ZnInAlSe3Te (P1, no. 1) by DFT-r2SCAN -> static k value 10
In2Ga2AlSb5 (Imm2) by r2SCANh -> calculated E_g (direct) 0.908 eV